Co4PdCu (P-6, hexagonal), on the lattice of Co4NiCu; DFT-LDA; net magnetic moment μ 1.09 μB/atom
MnFe4Co4Ni (P4mm, tetragonal), +1.5% uniaxial strain along [110]; GAM; density of states N(E) averaged over approximately EF ± 0.2 eV 1.007 states/eV per atom; spin polarization around the Fermi energy -64.31 %; maximum site-projected spin moment 3.083 μ_B
YCuGeS3 (P21/m); DD-PBE0+SOC; theoretical minimum vertical band gap 2.155 eV
wadsleyite-type Zn2SiO4, -1.2% biaxial strain in the (100) plane; PET-MAD-S 1.6 (machine-learned potential); strain energy 2.730 meV/atom; average of the two in-plane principal stresses (tension taken as positive) -3.785 GPa
PbCd4Se5 (R3m, rhombohedral); GGA-PBEsol; me* 0.16 m0
CrHgO2 (R-3m, rhombohedral), spins parallel; mBEEF; net magnetic moment μ 0.60 μB/atom
Kr (Fm-3m, cubic), at 4 GPa; HISS; theoretical minimum vertical band gap 9.630 eV; reciprocal of the direction-averaged inverse hole effective mass 1.129 m0 [expt.: Kr (solid, Fm-3m) at ambient pressure: band gap 11.61 eV]
Y2ZnSb4 (P-4m2, tetragonal); GGA-PBEsol; atomic volume 25.3 Å³/atom
PtC2O4 (P2_1/c, monoclinic); mTASK; strong-absorption edge at α = 10 × 10⁴ cm⁻¹ 2.420 eV; R at 589 nm 14.61 %; RI at 589 nm 2.237; imaginary part of the refractive index at 589 nm 0.001; RI at 193 nm 1.713; imaginary part of the refractive index at 193 nm 0.276
MoPd3Si5 (P3m1); r2SCAN+rVV10; E_form -0.07 eV/atom
TiSn3S6Se2 (C2), at 0.5 GPa; GGA-PBEsol; atomic volume 22.8 Å³/atom
gray Se, +4.5% uniaxial strain along [11-20]; MACE-MPA-0+D3(BJ) (machine-learned potential); frequency of the lowest Γ-point optical mode (negative values denote imaginary frequencies) 80.24 1/cm
Ta2AlC MAX phase (P6_3/mmc, hexagonal); GGA-PBEsol; density of states N(E) averaged over approximately EF ± 0.2 eV 0.335 states/eV per atom
LuNi3Si2 (P6/mmm, hexagonal), +1.5% biaxial strain in the (0001) plane, other dimensions held; rev-vdW-DF2; density of states N(E) averaged over approximately EF ± 0.2 eV 0.659 states/eV per atom
V3Ni2Ge3 (Cmcm, orthorhombic); GGA-PBE; length of lattice vector a 3.626 angstrom; lattice constant b 9.786 angstrom; lattice parameter c 12.38 angstrom
La4RuAu3 (Pmm2, orthorhombic); GGA-PBEsol; length of lattice vector a 3.997 angstrom; lattice constant b 4.712 angstrom; lattice parameter c 10.85 angstrom; calculated density 10.13 g/cm3; average nearest-neighbor distance ⟨dNN⟩ 2.897 angstrom
Mg3VNi4 (R-3m, rhombohedral); RPA@r2SCAN; E_form -0.09 eV/atom
InAl2P3 (C2/m), at 0.5 GPa; r²SCAN; length of lattice vector a 13.51 angstrom; lattice constant b 3.932 angstrom; lattice parameter c 11.30 angstrom; calculated density 3.238 g/cm3; average nearest-neighbor distance ⟨dNN⟩ 2.320 angstrom; shortest In–neighbor distance in the first coordination shell 2.553 angstrom
MnCr2SnSe6 (R3); r²SCAN; maximum site-projected spin moment 4.392 μ_B
Ge3S2Se2Te2 (P3m1, trigonal); HSE06+D3(BJ); density of states N(E) averaged over approximately EF ± 0.2 eV 0.377 states/eV per atom
Pd5Au (C2/m, monoclinic); r²SCAN; density of states N(E) averaged over approximately EF ± 0.2 eV 1.716 states/eV per atom
PbMn2Cl6 (P-31m, trigonal); vdW-DF2; net magnetic moment μ 1.11 μB/atom
CaSc2Te4 (I422, tetragonal); r²SCAN; me* 1.02 m0
hexagonal WSi2 (P6_222, hexagonal), -0.8% uniaxial strain along [1-100]; r²SCAN; strain energy 1.143 meV/atom; longitudinal stress in uniaxial tension (+) or compression (−) -3.419 GPa